Simulation summary

monoclinic Ca3ZnPu2N6 (calcium zinc plutonium nitride) (space group C2/m) by DFT-HSE06 -> calculated least direct gap 2.59 eV
triclinic Mn3In2O8 (manganese indium oxide) (space group P-1) by DFT-HSE06 -> calculated least direct gap 0.26 eV
tetragonal AlInP2(001) [zincblende (100)]/cubic iron disulfide (100) interface by r2SCAN+rVV10 -> work of separation 1.48 J/m², shortest distance across 2.42 Å, interface dipole -0.16 eV
ZnInGaO4 (space group R3m), Ti on In's site by DD-RSH-CAM (remark: further charges may be stable) -> zero phonon line (hole capture at charge 0) 3.84 eV, emission peak if radiative (hole capture at charge 0) 2.69 eV
monoclinic cobalt metaphosphate (space group C2/c), at a temperature of 600 K by r2SCAN+U -> lattice thermal conductivity within one 100 nm grain (b) 1.5 W/(m K), lattice thermal conductivity within one 100 nm grain (c) 1.3 W/(m K)
tetragonal intermetallic FePdAl2 (space group P4/mmm) by DFT-r2SCAN -> slowest magnon speed 140 km/s
triclinic intermetallic AgIn6Sn (space group P-1) by DFT-r2SCAN -> energy above hull 70 meV/atom
hexagonal FGT (space group P6_3/mmc) by r2SCAN + spin-orbit coupling -> orbital moments (spins along c, Ge) -0.005 μB, orbital moments (spins along c, Te) 0.045 μB, orbital moments (spins along a, Ge) -0.006 μB, orbital moments (spins along a, Te) 0.019 μB
tetragonal intermetallic Hf2TaIr (space group P4/mmm), 193Ir Mössbauer spectrum by DFT-r2SCAN -> quadrupole splitting (Ir) -2.91 mm/s, field gradient Vzz (Ir) -18.9 ×10²¹ V/m², field gradient's asymmetry (Ir) 0.00
trigonal RbKBiF6 (rubidium potassium bismuth fluoride) (space group P-31c) by DFT-HSE06 -> calculated band gap 1.54 eV
monoclinic rubidium tetrabromoaurate (space group P2_1/c), 197Au Mössbauer spectrum by r2SCAN+rVV10 -> quadrupole splitting (Au) 0.56 mm/s, field gradient Vzz (Au) 5.01 ×10²¹ V/m², field gradient's asymmetry (Au) 0.59
rhombohedral V2Ni3Si (vanadium nickel silicide) (space group R-3m) by r2SCAN + spin-orbit coupling -> magnetic anisotropy constant 0.17 MJ/m³, magnetic anisotropy energy 0.037 meV per magnetic atom
orthorhombic lithium dihydrogen phosphate (space group Pna2_1), at a temperature of 300 K by DFT-r2SCAN -> four phonon percent of heat carrying phonons scattering 9, tunnelling percent of conductivity 13
CsAuI2 (space group C2/m) by r2SCAN+rVV10 -> field gradient Vzz (Au) -38.0 ×10²¹ V/m², field gradient's asymmetry (Au) 0.28
zincite (zinc oxide), As_O center by r2SCAN with HSE06 band edges -> transition level above valence band (+1/0) 1.44 eV, transition level below conduction band (+1/0) 1.09 eV
orthorhombic intermetallic Mn6Co5Zn (space group Cmmm) by r2SCAN + spin-orbit coupling -> magnetic anisotropy constant 0.16 MJ/m³, magnetic anisotropy energy 0.013 meV per magnetic atom, magnetic anisotropy field 0.19 T, magnetic hardness parameter 0.21, bound on the energy product 292 kJ/m³
tetragonal barium titanate (space group P4mm), Ru_Ti center by DFT-HSE06 (remark: By its imaginary polar vibration the perfect crystal would distort at 0 K, and these numbers are for the undistorted form) -> transition level above valence band (+1/0) 1.62 eV, transition level below conduction band (+1/0) 1.73 eV, transition level above valence band (0/-1) 2.12 eV, transition level below conduction band (0/-1) 1.23 eV, transition level above valence band (-1/-2) 2.38 eV, transition level below conduction band (-1/-2) 0.97 eV
rhombohedral Ge2TeSe (space group R-3m), conduction electrons by HSE06 + spin-orbit coupling -> Seebeck coefficient at 600 K (doping 1e+18 per cm³) -520 μV/K, Seebeck coefficient at 600 K (doping 1e+19 per cm³) -433 μV/K, Seebeck coefficient at 600 K (doping 1e+20 per cm³) -270 μV/K, Seebeck coefficient at 600 K (doping 1e+21 per cm³) -148 μV/K
hexagonal V5P3 (vanadium phosphide) (space group P6_3/mcm) by DFT-r2SCAN -> log moment slope with log volume 22.4
tetragonal intermetallic Ni8Au (space group I4/mmm) by DFT-r2SCAN -> field gradient Vzz (Au) 3.68 ×10²¹ V/m², field gradient's asymmetry (Au) 0.00, quadrupole coupling size (Au) 48.6 MHz, highest NQR line (Au) 24.3 MHz
trigonal intermetallic YScAu2Ga2 (space group P-3m1) by DFT-r2SCAN -> field gradient Vzz (Au) 25.2 ×10²¹ V/m², field gradient's asymmetry (Au) 0.00, quadrupole coupling size (Au) 334 MHz, highest NQR line (Au) 167 MHz
tetragonal Mg2TiIr5B2 (magnesium titanium iridium boride) (space group P4/mbm), hole carriers by r2SCAN + spin-orbit coupling (remark: The undoped crystal's own electrons and holes change the coefficient by 10 μV/K or more up to 10²¹ per cm³ at 300 K, up to 10²¹ at 600 K and up to 10²¹ at 900 K, and the second set's often at heavier doping and lower temperature too. Those values hang on the overlap, and on giving electrons and holes the same relaxation time. r2SCAN can close a real gap) -> highest power factor over relaxation time (600 K) 3.0 ×10¹⁰ W/(m K² s), highest power factor over relaxation time (900 K) 6.6 ×10¹⁰ W/(m K² s)
alpha-potassium bifluoride, hole carriers by HSE06 + spin-orbit coupling (remark: The holes are so heavy that they may hop rather than move in bands, which the calculation assumes) -> Seebeck coefficient at 900 K (doping 1e+18 per cm³) 935 μV/K, Seebeck coefficient at 900 K (doping 1e+19 per cm³) 736 μV/K, Seebeck coefficient at 900 K (doping 1e+20 per cm³) 538 μV/K, Seebeck coefficient at 900 K (doping 1e+21 per cm³) 339 μV/K
TiVRhGa (space group F-43m) by DFT-r2SCAN -> mean spins with what they induce (Ti) 0.43 μB
Ti3IrN (space group Imma), 193Ir Mössbauer spectrum by DFT-r2SCAN -> quadrupole splitting (Ir) -1.28 mm/s, field gradient Vzz (Ir) -8.30 ×10²¹ V/m², field gradient's asymmetry (Ir) 0.01
monoclinic intermetallic Sr2Cu2Au (space group C2/m) by DFT-r2SCAN -> field gradient Vzz (Au) 23.3 ×10²¹ V/m², field gradient's asymmetry (Au) 0.05, quadrupole coupling size (Au) 308 MHz, highest NQR line (Au) 154 MHz
Ca2MgGaN (space group P4/mmm) by DFT-r2SCAN -> field gradient Vzz (Ga) 4.69 ×10²¹ V/m², field gradient's asymmetry (Ga) 0.00, quadrupole coupling size (Ga) 19.4 MHz, highest NQR line (Ga) 9.69 MHz
cubic intermetallic PuPt4Au (space group F-43m) by DFT-r2SCAN -> field gradient Vzz (Pt) -22.5 ×10²¹ V/m², field gradient's asymmetry (Pt) 0.00, field gradient Vzz (Au) -1.38 ×10²¹ V/m², field gradient's asymmetry (Au) 0.00, quadrupole coupling size (Au) 18.2 MHz, highest NQR line (Au) 9.10 MHz
mullite-type Bi2Al4O9(010) on top of cubic copper niobium sulfide (110) by r2SCAN+rVV10 with HSE06 band edges (remark: this method missed its lab check) -> conduction offset (film less substrate) -0.37 eV
tetragonal AgZnVO4 (silver zinc vanadium oxide) (space group I-4), Zn_Ag center by r2SCAN with HSE06 band edges (remark: further charges may be stable) -> transition level below conduction band (+1/0) 0.81 eV
CsIr(PO4)2 (space group C2/m) by DFT-r2SCAN -> calculated band gap with spin-orbit coupling 0.25 eV
rhombohedral Sn3As2Te2S4 (space group R-3m), conduction electrons by r2SCAN + spin-orbit coupling (remark: The undoped crystal's own electrons and holes change the coefficient by 10 μV/K or more up to 10¹⁸ per cm³ at 300 K, up to 10¹⁹ at 600 K and up to 10²⁰ at 900 K, and the second set's often at heavier doping and lower temperature too. Those values, of which some even have their sign reversed, hang on the gap, and on giving electrons and holes the same relaxation time. r2SCAN usually makes a gap too narrow. HSE06 gives these bands a gap of 0.18 eV) -> highest power factor over relaxation time (300 K) 10 ×10¹⁰ W/(m K² s), highest power factor over relaxation time (600 K) 32 ×10¹⁰ W/(m K² s), highest power factor over relaxation time (900 K) 53 ×10¹⁰ W/(m K² s)